Cs3MoO3Cl3 [R3] by r²SCAN (remark: doubtful) -> m_e* 6.53 mₑ
SiO2 [#182] by mBJ -> m_e* 0.64 mₑ; vs experiment: SiO2 (amorphous): electron mass 0.5 m_e (film, tunnelling effective mass, thermally grown thin oxide, Fowler-Nordheim tunnelling)
PaRbF6 [#67], 2.5 GPa by rVV10 (remark: doubtful) -> m_e* 7.39 mₑ
MgHg3Se2Te2 [Cmm2] by r²SCAN (remark: doubtful: the gap is so narrow that the bands may be inverted) -> m_e* 0.03 mₑ
C8H8N2S2 [#15], 3 GPa by rVV10 (remark: doubtful) -> m_e* 1.32 mₑ
MnGeCl4 [#12] by rVV10 (remark: doubtful) -> m_e* 2.18 mₑ
InScY2Na4S8 [#12], constrained to the Na4Y2ScInSe8 lattice by GGA-PBEsol -> m_e* 0.27 mₑ
Cr2InLuO8 [#164] by r²SCAN -> m_e* 1.30 mₑ